DFT results

H6 K2 Ni1 Pd1 (P-3m1) | PBEsol+DMFT | largest local d moment surviving at long times in the paramagnet 0.027 Bohr magnetons | largest instantaneous d-shell magnetic moment 0.965 Bohr magnetons | quasiparticle mass renormalization 1.029
Cd1 O1 (Fm-3m), +2% biaxial strain parallel to (110) | r2SCAN meta-GGA | density 8.022 g/cm3 | mean nearest-neighbour (NN) spacing 2.354 Å | shortest O–X distance (X in the first shell) 2.354 Å | maximum first-shell O–neighbour separation r_max 2.400 Å | ε_zz (z normal to the (110) plane) -1.946 %; vs experiment: unstrained Cd1 O1 (rock-salt, Fm-3m): density 8.15 g/cm³
Ti4MoPt3 (P4/mmm) | r2SCAN meta-GGA | density 11.53 g/cm3 | mean nearest-neighbour (NN) spacing 2.711 Å | a 3.265 Å | lattice constant c 11.79 Å | mean bond length between the Pt site and its 14 nearest neighbours 2.918 Å
Bi2 Ge1 O5 (Cmc2_1), +1.5% biaxial strain parallel to (001) | r2SCAN meta-GGA | strain energy 3.217 meV atom⁻¹ | average in-plane stress (tensile positive) 2.640 GPa
Ba1 Ir1 Pb1 (P4/nmm) | HSE06 hybrid DFT | electronic density of states near the Fermi level (within about 0.2 eV) 0.469 states/eV per atom
C5 Ta4 Ti1 (R-3m) | DFT-LDA (remark: doubtful: it includes the strain energy of another functional's geometry) | formation energy -0.80 eV atom⁻¹
C2 Cr3 (P4/mbm), +1.5% biaxial strain in (110), no Poisson relaxation | OFR2 | electronic density of states near the Fermi level (within about 0.2 eV) 0.960 states/eV per atom | strain energy 8.626 meV atom⁻¹ | average in-plane stress (tensile positive) 11.03 GPa
SnGe3P4 (C2/m) | rev-vdW-DF2 | theoretical bandgap energy 0.00 eV
Ba1 Bi1 Cu1 Se3 (Cmcm), fixed BaBiCuTe3 cell | r2SCAN meta-GGA | m_h* (harmonic average over directions) 2.313 m_e
As1 B4 Mo10 P1 (I422), +2% [100] uniaxial strain | r2SCAN meta-GGA | electronic density of states near the Fermi level (within about 0.4 eV) 0.649 states/eV per atom | strain energy 5.004 meV atom⁻¹ | uniaxial stress (+ tensile, − compressive) 6.002 GPa
Al1 B1 Ga1 P3 (Cm) | DFT (PBEsol) | average electron effective mass 0.34 m_e
Mo2STe3 (P3m1), +2% biaxial strain in the (0001) plane | vdW-DF-cx | theoretical bandgap energy 0.00 eV
Co2 Mn1 Ni4 Pt1 (Fmm2) | r2SCAN meta-GGA | magnetic moment per atom 1.34 μ_B/atom
Pt3 S1 Se1 Tl2 (R3m) | r2SCAN meta-GGA (remark: doubtful: it relaxed to a cell whose proportions differ from the given one's by over 8%) | formation energy -0.30 eV atom⁻¹
Ti4MnAu3 (P4/mmm) | MACE-MPA-0 (machine-learned potential) | formation energy -0.36 eV atom⁻¹
Cd4 Pb1 Se5 (Imm2), -4.5% [001] uniaxial strain | TM | theoretical E_g (direct) 1.569 eV
Sc3InN2 (P63/mmc) | r2SCAN meta-GGA | electronic density of states near the Fermi level (within about 0.4 eV) 0.311 states/eV per atom
Ge1 Sb2 Te4, 2D slab, +2% uniaxial strain along the shortest lattice vector, other dimensions fixed | r2SCAN meta-GGA (remark: doubtful) | VBM depth below vacuum 5.23 eV
In4SnSb2Se (Aem2) | WC (remark: doubtful: it includes the strain energy of another functional's geometry) | total-energy difference E − E(ordered I-42m) 14.62 meV atom⁻¹
Co5 Ir1 Sc6 (Cmmm) | HSE06 hybrid DFT (remark: doubtful: it includes the strain energy of another functional's geometry) | formation energy -0.57 eV atom⁻¹
BaGeV2O8 (P-3m1) | r2SCAN meta-GGA | formation energy -2.61 eV atom⁻¹
D022 Pd3In | r2SCAN meta-GGA | V/N 16.0 Å^3/atom
C1 Mg1 Ti2 (R3m) | DFT (PBEsol) | minimum optical phonon frequency ω_min at the Γ point (imaginary modes negative) 114.1 cm^-1
ordered W0.25Mo0.75 (P2_1/m) | rSCAN | electronic density of states near the Fermi level (within about 0.2 eV) 0.801 states/eV per atom